Calculated properties

[G0W0@ωB97X-D3(BJ)//ωB97X-D3(BJ)] gaseous CCl2I, name: dichloroiodomethyl radical (remark: not checked against measurements): vertical ionization energy from occupied level 1 (counted from the HOMO, degenerate levels as one) = 8.4 eV, vertical ionization energy from occupied level 2 (counted from the HOMO, degenerate levels as one) = 10.3 eV, vertical ionization energy from occupied level 3 (counted from the HOMO, degenerate levels as one) = 10.9 eV, vertical ionization energy from occupied level 4 (counted from the HOMO, degenerate levels as one) = 12.1 eV, vertical ionization energy from occupied level 5 (counted from the HOMO, degenerate levels as one) = 12.3 eV, vertical ionization energy from occupied level 6 (counted from the HOMO, degenerate levels as one) = 12.7 eV
[HSE06-D3(BJ)//r2SCAN+rVV10] amorphous SiO2 with 4.1 OH per nm², reaction O-H* + O-Mn(C5H5)* → (O)2Mn* + CpH (later ligand exchange; following O-H* + MnCp2 → O-Mn(C5H5)* + CpH; the grafted Mn is bonded to one O and one OH of the surface), 1.45 nm² cell (remark: r2SCAN+rVV10 missed its lab check on barriers; one patch of a glass that a learned potential made): forward reaction barrier, E_a,fwd = 0.69 eV, activation energy of the reverse reaction starting from the adsorbed products = 0.54 eV, overall activation energy, largest rise from any state to a later one, with desorption included = 1.37 eV
[ωB97M-V//ωB97X-D3(BJ)] gaseous Ni(OH)(iPr-amd), name: (N,N'-diisopropylacetamidinato)(hydroxo)nickel (remark: not checked against measurements; a ground state's spin is unsure): adiabatic ionization potential = 7.30 eV
[r2SCAN] titanium(III) nitride (TiN) [Fm-3m], vacancy-mediated migration of Ir, substituting for N, as a complex with a vacant N site: Bader charge on Ir at the saddle point = -1.35 e, transition-state iridium magnetic moment = 0 μB, V_rel (saddle point) = 21.4 Å³, closest Ir-N contact in the saddle-point configuration = 2.12 Å, closest Ir-Ti contact in the saddle-point configuration = 2.26 Å
[HSE06 on r2SCAN geometries] amorphous phase of In-Ga-Zn-O with 2:1:1 cation stoichiometry, Zn atom (bonded to 4 O; to 5 O without the defect; 3.56 Å from the defect) at an O vacancy holding one H (charge -1; as H on metal; the missing O was bonded to 2 In and 1 Ga; nearest metals In at 2.0 Å, In at 2.1 Å, Ga at 2.1 Å, Zn at 2.7 Å and Zn at 3.2 Å) (remark: such values missed their lab check; a learned potential made the glass; it may ionize in a larger cell; metals trap two of the electrons, and in HSE06 such forms are almost never as stable as charge +1): ⁶⁷Zn quadrupole coupling constant (C_Q) = 38.7 MHz
[HSE06 ΔSCF on r2SCAN+rVV10 geometries] fluorinated monoclinic HfO2(001), with 7.6 bridging F per nm², F atom (bonded to Cl; F-Cl 1.66 Å) of intact adsorbed ClF3, coverage 0.95 per nm² (remark: not checked against measurements; one of several forms of this termination; the surface is metastable, as it has a lower form; at best metastable, as a reacted form is lower; less sure, as electrons probably drifted into a level that the hole pulls down): E_B(F 1s) − E_B(F 1s of gaseous ClF3, site bonded to Cl at 1.71 Å) = 0.68 eV
[RPBE on rescaled r2SCAN geometries] an extra O atom in amorphous Ti42Si8N50, mean over cells, without zero-point energy (remark: not checked against measurements; the glass itself settled at a site, which makes this unsure; a saddle's energy may be too low, if the glass itself settled; a most stable site has a host atom moved to another place, and a lower one may have been missed; for H in metallic glasses such barriers are mostly above the measured ones; a learned potential made the glass): diffusion activation energy = 2.92 eV
[HSE06-D3(BJ)//r2SCAN+rVV10 with a ωB97M-V cluster correction] NH2/NH-terminated β-Si3N4(0001) (6.0 and 6.0 nm⁻², respectively), reaction N-SiH2Me* + NH3 → N-SiHMe(NH2)* + H2 (co-reactant's ligand exchange; following N-H* + SiH3Me → N-SiH2Me* + H2; the grafted Si is bonded to one NH of the surface), slab area 1.50 nm² per cell (remark: r2SCAN+rVV10 missed its lab check on barriers): forward barrier from the adsorbed state = 1.69 eV, TS energy relative to isolated reactants = 1.39 eV, E_a,rev (from adsorbed products) = 1.89 eV, overall activation energy (maximum energy increase from any state to any later state, including desorption) = 1.69 eV
[LAK on r2SCAN geometries] amorphous phase of In-Ga-Zn-O with 5:1:6 cation stoichiometry, Zn atom (bonded to 4 O at 1.94 to 2.15 Å), sample 5, generated by quenching, no defect introduced (remark: such values missed their lab check; a learned potential made the glass): ⁶⁷Zn quadrupole coupling constant (C_Q) = 22.0 MHz
[r2SCAN on HSE06 geometries] α-Al2O3 [R-3c], C on O's site next to interstitial Cu, charge +1, spin 1, about C1 symmetry, nucleus: Al with 5 O at 1.84 to 2.10 Å and 1 C at 1.97 Å, 1.97 Å from the atom with the most spin: ²⁷Al C_Q = -9.68 MHz, Voronoi spin population of the atom = 0.029 electrons
[ωB97M-V//ωB97X-D3(BJ) (ωB97X-V for some structures)] the gas-phase ligand exchange RuHF4 + BH3 → RuH2F3 + BH2F: Eckart transmission coefficient κ of the highest transition state at 100 °C on the quartet path = 1, Eckart transmission coefficient κ of the highest transition state at 200 °C on the quartet path = 1, Eckart transmission coefficient κ of the highest transition state at 300 °C on the quartet path = 1, Eckart transmission coefficient κ of the highest transition state at 400 °C on the quartet path = 1
[RPBE ΔSCF on r2SCAN+rVV10 geometries] pristine Mo(110), surface Mo atom (bonded to 10 Mo, and to Si of the adsorbate; 0.1 Å above the adsorbate-free surface's top heavy atom) beside intact adsorbed SiH3, coverage 0.89 × 10¹⁴ cm⁻² (remark: its lab check passed, but had no case like this; at best metastable, as a reacted form is lower): Mo 3d5/2 BE (vs. E_F, one-point calibration to experiment) = 227.65 eV, ΔBE(Mo 3d5/2) vs. the substrate peak = -0.24 eV
[PBEsol ΔSCF on r2SCAN+rVV10 geometries] clean (10-10) surface of GaN, C atom (in C8H13Pt; bonded to H and 2 C; one of 2 alike) of reacted Pt(MeCp)Me3 (split into C8H13Pt (on Ga and N) and CH3 (on Ga)), coverage 1.01 × 10¹⁴ cm⁻² (remark: its lab check passed, but had no case like this; other products may be lower): C 1s core-level binding energy (CLBE, from the surface's pre-adsorption vacuum level, aligned to one measured peak) = 289.81 eV
[r2SCAN on r2SCAN+rVV10 geometries] bare Cu(100), surface Cu atom (bonded to 8 Cu, and to N of the adsorbate; 0.2 Å above the adsorbate-free surface's top heavy atom; one of 3 alike) beside the adsorbed product of the step N2H4 → NHNH2* + H* (N2H4 dissociates at a bond to H), coverage 0.99 per nm² (remark: the product may have lower forms): ground-state q_Bader(Cu) = 0.26 e, QTAIM charge of Cu in the presence of the core hole, including the hole's charge = 0.74 e, highest minus lowest initial-state Cu 2p3/2 core-level shift (CLS) among like atoms = 0.20 eV
[scalar-relativistic CCSD(T)] Ru–Pb pair (neutral atoms, isolated), lowest-energy state found, zero impact parameter, as a function of c.m. collision energy (remark: not checked against measurements; lacks spin-orbit coupling, which matters here; a point of its curve is missing; less sure, as one determinant describes the pair poorly): closest-approach distance at 30 eV = 1.534 Å
[RPBE//rev-vdW-DF2] CH3CH(CH3)OH* → CH3CH(CH3)O* + H* on Rh(111) already carrying 3.0 × 10¹⁴ CH2CHCH2/cm², cell cross-section 1.01 nm^2 (remark: the reactant is unbound in this method, so this means little): E_TS − E_IS, with the adsorbed reactant as initial state = 1.18 eV
[r2SCAN+rVV10 on rev-vdW-DF2 geometries] pristine Al(111), ordered monolayer of the carboxylic acid C8H8O2 (R-COOH → RCOO* + ½ H2, R = benzyl), 4.15 molecules per square nanometre, with 2 in the computational cell (remark: not checked against measurements): WF of the uncoated surface = 4.17 eV
[rev-vdW-DF2] CHOH adsorbed on Ir(111) precovered with 5.8 CH3C per nm², 1.03 nm² cell (remark: this method missed its lab check on clean surfaces): formation energy relative to CH4(g), H2O(g) and H2(g) = 1.21 eV, adsorption energy difference from the bare surface (positive if weaker) = 0.28 eV
[r2SCAN+rVV10 on rescaled r2SCAN geometries] zirconium disilicide (ZrSi2) [Cmcm], fluorine trapped by the silicon vacancy, most stable Si vacancy site, F with 2 Zr and 3 Si neighbors (remark: not checked against measurements): vacancy trapping energy of interstitial fluorine neglecting zero-point energy (positive when trapping is favorable) = 1.96 eV, E_b(F–vacancy) for interstitial F (positive = bound, incl. r²SCAN ZPE) = 1.98 eV
[r2SCAN ΔSCF on r2SCAN+rVV10 geometries] pristine Pt(111), Al atom (in C2H5Al; bonded to C, and to 3 Pt of the surface) of reacted AlEt3 (split into C2H5Al (on Pt) and 2 × C2H5 (on Pt)), coverage 0.94 × 10¹⁴ cm⁻² (remark: its lab check passed, but had no case like this; its calibration, in a metal, may not carry over; other products may be lower): Al 2p3/2 BE (vs. E_F, one-point calibration to experiment) = 72.28 eV
[HSE06] zinc-blende gallium monoarsenide, S_As–Va_Ga complex, most favourable atomic arrangement for each defect charge: (2-/-) charge transition level above the VBM = 0.50 eV, d(E_T − E_V)/dp, -1/-2 level = -10 meV/GPa, pressure coefficient of E_C − ε(-1/-2) = 127 meV/GPa
[r2SCAN+rVV10//rev-vdW-DF2] C2H2 adsorbed on Al-terminated D023-ZrAl3(110) (remark: the same calculation in rev-vdW-DF2 missed its lab check on binding energies): harmonic Gibbs free energy of adsorption at 10 Pa and 200 °C = -1.52 eV, harmonic Gibbs free energy of adsorption at 10 Pa and 300 °C = -1.26 eV, harmonic Gibbs free energy of adsorption at 10 Pa and 400 °C = -1.00 eV
[r2SCAN with HSE06 band edges] rhombohedral barium metatitanate [R3m], N_i (remark: a lower state may be missing; an unsure finite-size correction; the host's gap is unsure): (3+/5+) charge transition level above the VBM = 0.53 eV, (3+/5+) charge transition level below the CBM = 3.43 eV
[r2SCAN ΔSCF] amorphous phase of In-Ga-Zn-O with 1:2:1 cation stoichiometry, In atom (with a share of the trapped electrons; neighbours O at 2.04, 2.17 and 2.20 Å; nearest metal Ga at 2.85 Å; 1.79 Å from the defect) at an O vacancy (charge 0; the missing O was bonded to 1 In, 1 Ga and 1 Zn; nearest metals Ga at 1.7 Å, In at 1.8 Å, Zn at 1.9 Å, Ga at 3.7 Å and In at 4.0 Å) (remark: not checked against measurements; a learned potential made the glass): In 3d core-level shift (CLS) from the mean In binding energy in the pristine film = -0.18 eV
[HSE06 on r2SCAN geometries] amorphous phase of In-Ga-Zn-O with 2:1:2 cation stoichiometry, O atom (bonded to 2 In and 2 Zn; to 1 In and 2 Zn without the defect; 3.95 Å from the defect) at an O vacancy (charge 0; the missing O was bonded to 2 In and 1 Zn; nearest metals In at 1.9 Å, Zn at 2.3 Å, Zn at 2.6 Å, In at 2.7 Å and Zn at 3.2 Å) (remark: such values missed their lab check; a learned potential made the glass; it may ionize in a larger cell): nuclear quadrupole coupling constant C_Q of ¹⁷O = 3.11 MHz
[r2SCAN] diamond-cubic germanium, S_Ge–O_i complex, most favourable atomic arrangement for each defect charge: (0/+) charge transition level above the VBM = 0.30 eV, d(E_T − E_V)/dp, +1/0 level = -15 meV/GPa, pressure coefficient of E_C − ε(+1/0) = 62 meV/GPa
[harmonic transition-state theory on RPBE//rev-vdW-DF2] the reaction Ru(EtCp)2* → Ru(EtCp)* + (EtCp)* on Ru(0001) precovered with 3.8 CO per nm², 1.59 nm² cell (remark: any barrier to entering the layer is left out; the saddle is mainly another motion than the bond's breaking; may be too fast, as any rise to the separated fragments isn't counted): log₁₀ of the reaction probability per gas-surface collision at 300 °C, without blocking by the layer = -24.1
[HSE06] beta-gallium sesquioxide [C2/m], Li_Ga–H_i complex, charge 0, spin 1/2, on the Ga site with 4 O at a mean 1.84 Å, about C1 symmetry, nucleus: Ga with 6 O at 1.92 to 2.08 Å, 2.0 Å from the atom with the most spin (remark: the isotropic part lacks core polarization): smallest-magnitude principal value of the ⁶⁹Ga hyperfine tensor = -56.1 MHz, ⁶⁹Ga principal hyperfine coupling constant (second largest in magnitude) = -56.8 MHz, ⁶⁹Ga A-tensor eigenvalue of largest magnitude = -57.6 MHz
[ωB97X-D3(BJ)] intermediate in the gas-phase exchange of ligands between Pt(CH2CHCH2)2 and BH3 to give PtH(CH2CHCH2) and BH2CH2CHCH2, S = 0, new bonds formed and old bonds not yet broken: Pt-C internuclear distance for the bond broken in going from reactants to products = 2.24 Å, Pt–C Mayer BO (bond cleaved in the reaction) = 0.93, B-H internuclear distance for the bond broken in going from reactants to products = 1.38 Å, B–H Mayer BO (bond cleaved in the reaction) = 0.51, d(Pt–H) for the bond formed by the reaction = 1.72 Å, MBO(Pt–H) for the bond formed during the reaction = 0.46
[PBEsol ΔSCF on r2SCAN+rVV10 geometries] pristine Co(0001), Si atom (in SiH2; bonded to 2 H, and to 3 Co of the surface) of the adsorbed product of the step SiH2Cl* → SiH2* + Cl* (earlier: SiH2Cl2 dissociates at its bond to Cl), coverage 1.19 × 10¹⁴ cm⁻² (remark: its lab check passed, but had no case like this; the product may have lower forms): Si 2p3/2 BE (vs. E_F, one-point calibration to experiment) = 99.35 eV
[G0W0@ωB97X-D3(BJ)//ωB97X-D3(BJ)] gaseous TiF3(NMe2), name: (dimethylamido)trifluorotitanium (remark: not checked against measurements): vertical ionization energy from occupied level 1 (counted from the HOMO, degenerate levels as one) = 9.8 eV, vertical ionization energy from occupied level 2 (counted from the HOMO, degenerate levels as one) = 12.5 eV, vertical ionization energy from occupied level 3 (counted from the HOMO, degenerate levels as one) = 14.0 eV, vertical ionization energy from occupied level 4 (counted from the HOMO, degenerate levels as one) = 14.3 eV, vertical ionization energy from occupied level 5 (counted from the HOMO, degenerate levels as one) = 14.6 eV, vertical ionization energy from occupied level 6 (counted from the HOMO, degenerate levels as one) = 14.7 eV
[optB88-vdW//rev-vdW-DF2] the reaction CpH* → (Cp)* + H* on Mo/Si-terminated tetragonal MoSi2(110) (remark: the same calculation in rev-vdW-DF2 missed its lab check; the barrier may be too low, as DFT didn't follow the whole path): E_TS − E_IS, with the adsorbed reactant as initial state = 1.09 eV, transition-state energy referenced to the vapor-phase reactant = -0.60 eV